Within SevenNet-l3i5 (machine-learned potential), rhombohedral Nb2CO (space group #166) (remark: without LO-TO splitting) is found to have a highest zone-center phonon frequency of 678 cm-1.